PBEsol on HSE06 geometries gives the (V_Mg + Ti_Mg) complex in periclase (magnesium oxide) (charge -2, spin 1, about C2v symmetry, nucleus: Ti with 6 O at 2.09 to 2.21 Å, part of the defect and with the most spin) (remark: transition-metal guests' couplings missed their lab check; the orbital term is left out, and may be large) an axial component of the ⁴⁷Ti hyperfine tensor, (A∥ − a_iso)/2 of -6.87 MHz.

DD-PBE0 on HSE06 geometries gives Ga on Zr's site next to Ti on Zr's site in monoclinic ZrO2 (P21/c) (charge 0, spin 1/2, about C1 symmetry, nucleus: Ti with 7 O at 1.85 to 2.48 Å, part of the defect, 1.96 Å from the atom with the most spin) (remark: transition-metal guests' couplings missed their lab check; a lower, rearranged state exists; the orbital term is left out, and may be large) an axial component of the ⁴⁷Ti hyperfine tensor, (A∥ − a_iso)/2 of 0.21 MHz.

r2SCAN on HSE06 geometries predicts that Ga on Ti's site next to interstitial H in rutile TiO2 (P42/mnm) (charge -1, spin 1/2, about C1 symmetry, nucleus: Ti with 6 O at 1.95 to 2.04 Å, with the most spin) (remark: hardly checked against measurements for such a metal; the orbital term is left out, and may be large; in a test radical the isotropic part was over 25% off the all-electron value) has an axial component of the ⁴⁷Ti hyperfine tensor, (A∥ − a_iso)/2 of 8.26 MHz.

r2SCAN on HSE06 geometries predicts that Lu on Hf's site next to Ti on Hf's site in monoclinic HfO2 (P21/c) (charge +2, spin 3/2, about C1 symmetry, nucleus: Ti with 7 O at 1.83 to 2.21 Å, part of the defect, 2.12 Å from the atom with the most spin) (remark: transition-metal guests' couplings missed their lab check; the orbital term is left out, and may be large; in a test radical the isotropic part was over 25% off the all-electron value) has an axial component of the ⁴⁷Ti hyperfine tensor, (A∥ − a_iso)/2 of -0.03 MHz.